| Compound | Symmetry | System | Functional | Volume [Å³ per atom] |
|---|---|---|---|---|
| Sr3ZrTi2O9 | P-3m1, No. 164 | - | PET-OMAD-S (machine-learned potential) | 12 |
| CuGaSTe | Amm2, No. 38 | - | PET-MAD-S 1.6 (machine-learned potential) | 23 |
| Sr3HfTi2O9 | Cmmm, No. 65 | -1% (001) biaxial strain | DFT (PBEsol) | 12 |
| ordered Cd0.8Hg0.2S | Imm2, No. 44 | +1% (001) biaxial strain | DFT (PBEsol) | 25 |